Computed values

Q: What does r²SCAN give for the (0 0 1) facet of tetragonal BaMoO4?
A: The ionization potential (IP) is 7.14 eV.

Task: estimate the r²SCAN result for the (1 1 1) facet of Ca2HfO4 (#55).
Answer: ionization potential (IP) 4.93 eV

Task: estimate the r²SCAN result for the (11-20) facet of MgHfO3 (#161).
Answer: ionization potential (IP) 6.81 eV

Q: What does r²SCAN give for the (1 1 2) facet of ordered Ba0.5Ca0.5Te2 (#125)?
A: The ionization potential (IP) is 4.16 eV.

Task: estimate the r²SCAN result for the (1 1 1) facet of BaSbO3 (#225).
Answer: ionization potential (IP) 3.93 eV

Q: What does r²SCAN give for the (0 0 1) facet of Ag3SbS4 (#121)?
A: The ionization potential (IP) is 5.63 eV.

Task: estimate the r²SCAN result for the (0 1 1) facet of InOF (#70).
Answer: ionization potential (IP) 7.31 eV

Q: What does r²SCAN give for the (0 1 0) facet of ordered Mg0.75Zn0.25S (#31)?
A: The ionization potential (IP) is 6.63 eV.

Task: estimate the r²SCAN result for the (11-1) surface of α-Zn2V2O7 (C2/c).
Answer: ionization potential (IP) 7.59 eV

Q: What does r2SCAN+rVV10 give for the (1 0 -1) facet of HAsO3 (#2)?
A: The ionization potential (IP) is 8.01 eV.

Task: estimate the r²SCAN result for the (1 1 0) facet of alpha-MnMoO4 (#12).
Answer: ionization potential (IP) 5.36 eV

Q: What does r²SCAN give for the (100) surface of Li2SrSiSe4 (I-42m)?
A: The ionization potential (IP) is 6.29 eV.

Q: What does r2SCAN+rVV10 give for the (10-10) facet of Cs3OBr (#194)?
A: The ionization potential (IP) is 2.93 eV.

Task: estimate the r²SCAN result for the (201) surface of CaMg3O4 (Cmmm).
Answer: ionization potential (IP) 4.86 eV

Q: What does r²SCAN give for the (2 0 1) facet of ordered Ta0.5Nb0.5O2 (#12)?
A: The ionization potential (IP) is 4.23 eV.

Task: estimate the r2SCAN+rVV10 result for the (0001) facet of Li3YBi2 (#164).
Answer: ionization potential (IP) 3.10 eV